Compound  Symmetry  System  Functional  Remark  Energy of substitution [eV]
Ta4Mo5  I4/mmm  Zr substituting for Ta, 1 in 12  OFR2  doubtful: it includes the strain energy of another functional's geometry  0.59
In$_{3}$AuCo  P3m1, No. 156  lead on the indium site (Pb$_\text{In}$) (9-fold site), 1 in every 18 substituted  HSE  -  0.82
Ba2BiTaO6  R-3  Ru substituting for Ta, 1 in 4  SevenNet-0 (machine-learned potential)  -  7.28
β-arsenic(III) telluride  R-3m  Br on the As site, 1 out of 14  rev-vdW-DF2  -  0.63